Computed values

[r2SCAN+rVV10] AuSn2Se4 [R-3m]: volume per atom = 27.0 Å³/atom
[DFT-r2SCAN] CaLa3Co4Al8 [Cmcm, orthorhombic]: volume per atom = 18.9 Å³/atom